DFT results

rev-vdW-DF2 run on the reaction OOH* → OH* + O* on W(110) (remark: this method missed its lab check; the saddle is mainly another motion than the bond's breaking) finished: activation barrier from the adsorbed reactant = 0.00 eV
optB88-vdW//rev-vdW-DF2 run on the reaction Ru(EtCp)(dmpd)* → Ru(cyclo[C(CHCH3)CHCHCHCH])(dmpd)* + H* on Ru(0001) precovered with 0.6 (EtCp) per nm², 1.59 nm² cell, dmpd: 2,4-dimethylpentadienyl (remark: the same calculation in rev-vdW-DF2 missed its lab check on clean surfaces' barriers) finished: activation barrier from the adsorbed reactant = 0.52 eV, energy of the transition state less that on the clean surface, both relative to the gas = 0.24 eV
r²SCAN+rVV10//rev-vdW-DF2 run on CH₃CNCH₃(a) → CH₃CNCH₂(a) + H(a) on the Al-terminated (001) face of θ-CuAl₂ (remark: the same calculation in rev-vdW-DF2 missed its lab check) finished: activation barrier from the adsorbed reactant = 0.92 eV
RPBE//rev-vdW-DF2 run on SiFCH₃* → CH₃* + SiF* reaction on nickel-terminated δ-Ni₂Si(100) (axes b < a < c) finished: activation barrier from the adsorbed reactant = 0.58 eV
optB88-vdW//rev-vdW-DF2 run on the reaction CH3NCH2* → CH3NCH* + H* on Rh(111) (remark: the same calculation in rev-vdW-DF2 missed its lab check) finished: activation barrier from the adsorbed reactant = 0.51 eV, energy of the transition state relative to the gas-phase reactant = -1.22 eV
RPBE//rev-vdW-DF2 run on SiF₃CH₃* dissociation to SiF₂CH₃* + F* over the Ru/Si-terminated CsCl-type RuSi(110) slab (remark: the reactant is unbound in this method, so this means little) finished: activation barrier from the adsorbed reactant = 1.56 eV
optB88-vdW//rev-vdW-DF2 run on reaction Me-amd* → CH3NC(CH3)NCH2* + H* on Al/Sc-terminated Al3Sc(111), Me-amd: N,N'-dimethylacetamidinate (remark: the same calculation in rev-vdW-DF2 missed its lab check) finished: activation barrier from the adsorbed reactant = 1.05 eV
RPBE//rev-vdW-DF2 run on *Al(N(CH₃)₂)2F → *Al(N(CH₃)₂)2 + *F on γ-TiAl(110) (Al-terminated) finished: activation barrier from the adsorbed reactant = 0.59 eV, energy of the transition state relative to the gas-phase reactant = -0.98 eV
r²SCAN+rVV10//rev-vdW-DF2 run on the reaction RuF4* → RuF3* + F* on Al-terminated RuAl(100) (remark: the same calculation in rev-vdW-DF2 missed its lab check; further bonds break past the saddle) finished: activation barrier from the adsorbed reactant = 0.75 eV
RPBE//rev-vdW-DF2 run on Mo(CH₃)Cl* → MoCl* + CH₃* on Mo(110) finished: activation barrier from the adsorbed reactant = 1.01 eV
rev-vdW-DF2 run on dissociation step SiH₃N(CH₃)₂(ad) → N(CH₃)₂(ad) + SiH₃(ad) on Ni/Si-terminated NiSi(111) precovered with 2.6 × 10¹⁴ Si atoms/cm², lateral cell area: 1.16 nm² (remark: this method missed its lab check on clean surfaces' barriers) finished: activation barrier from the adsorbed reactant = 0.37 eV, energy of the transition state relative to the gas-phase reactant = -0.53 eV, energy of the transition state less that on the clean surface, both relative to the gas = 0.81 eV
RPBE//rev-vdW-DF2 run on decomposition of adsorbed CH₃C(CH₃)N to adsorbed CH₃CN and adsorbed CH₃ on N/Ti-terminated TiN(100) finished: activation barrier from the adsorbed reactant = 1.68 eV